At the r²SCAN+rVV10 level, BaBiClO₂ in P2₁/m (non-spin-polarized) shows an enthalpy of formation of -2.25 eV per atom.